Computed values

Cd2Hg3STe4(010) (Cm), 6.8 Å film | optPBE-vdW (remark: doubtful: it includes the strain energy of another functional's geometry) | surface energy 0.28 J/m2
orthorhombic PtSi (Pnma), substitutional Rh on the Pt site, 6.25% Rh | rev-vdW-DF2 | density of states within about 0.4 eV of the Fermi level 0.254 states/eV per atom
AgZn4 (C2/m), neutral Ag-site vacancy, 30-atom cell, Zn-rich | SG4 (remark: doubtful: it includes the strain energy of another functional's geometry) | formation energy 0.66 eV
Ti2PBi (P6_3/mmc) | DFT-HSE06 (remark: doubtful: it includes the strain energy of another functional's geometry) | formation energy -0.85 eV/atom